Simulation summary

## gaseous CoBr(CO)2, name: bromodicarbonylcobalt
ωB97M-V//ωB97X-D3(BJ) results
proportion of Co 3d character in the vertically ionised molecular orbital: 72 %
proportion of Br 4p character in the vertically ionised molecular orbital: 18 %
proportion of C 2p character in the vertically ionised molecular orbital: 5 %
rms radius of the orbital vacated by ionization without geometry relaxation: 1.4 Å

## gaseous Co(CO)(NO)(N2), name: carbonyl(dinitrogen)(nitrosyl)cobalt
ωB97M-V//ωB97X-D3(BJ) results
remark: spin-contaminated; not a one-electron transition, so may not be a spectrum's first strong band
proportion of Co 3d character in the vertically ionised molecular orbital: 93 %
proportion of Co 4s character in the vertically ionised molecular orbital: 5 %
rms radius of the orbital vacated by ionization without geometry relaxation: 0.8 Å

## gaseous CoCl, name: cobalt monochloride
ωB97M-V//ωB97X-D3(BJ) results
remark: not a one-electron transition, so may not be a spectrum's first strong band
proportion of Co 3d character in the vertically ionised molecular orbital: 72 %
proportion of Co 4s character in the vertically ionised molecular orbital: 24 %
rms radius of the orbital vacated by ionization without geometry relaxation: 1.1 Å

## gaseous Co(MeCp)(CO), name: carbonyl(methylcyclopentadienyl)cobalt
ωB97M-V//ωB97X-D3(BJ) results
proportion of Co 3d character in the vertically ionised molecular orbital: 93 %
proportion of C 2p character in the vertically ionised molecular orbital: 5 %
rms radius of the orbital vacated by ionization without geometry relaxation: 0.9 Å

## gaseous CoI2, name: cobalt diiodide
ωB97M-V//ωB97X-D3(BJ) results
proportion of Co 3d character in the vertically ionised molecular orbital: 84 %
proportion of Co 4s character in the vertically ionised molecular orbital: 13 %
rms radius of the orbital vacated by ionization without geometry relaxation: 0.9 Å

## gaseous Co(O2CH), name: (formato)cobalt
ωB97M-V//ωB97X-D3(BJ) results
proportion of Co 3d character in the vertically ionised molecular orbital: 79 %
proportion of Co 4s character in the vertically ionised molecular orbital: 17 %
rms radius of the orbital vacated by ionization without geometry relaxation: 1.1 Å

## gaseous CoCp(CO), name: carbonyl(cyclopentadienyl)cobalt
ωB97M-V//ωB97X-D3(BJ) results
proportion of Co 3d character in the vertically ionised molecular orbital: 94 %
proportion of C 2p character in the vertically ionised molecular orbital: 5 %
rms radius of the orbital vacated by ionization without geometry relaxation: 0.9 Å

## gaseous Co(CO)(NO)(OH2), name: aqua(carbonyl)(nitrosyl)cobalt
ωB97M-V//ωB97X-D3(BJ) results
remark: spin-contaminated
proportion of Co 3d character in the vertically ionised molecular orbital: 91 %
proportion of Co 4s character in the vertically ionised molecular orbital: 7 %
rms radius of the orbital vacated by ionization without geometry relaxation: 0.9 Å

## gaseous Co(iPr-amd), name: (N,N'-diisopropylacetamidinato)cobalt
ωB97M-V//ωB97X-D3(BJ) results
proportion of Co 3d character in the vertically ionised molecular orbital: 94 %
rms radius of the orbital vacated by ionization without geometry relaxation: 1.0 Å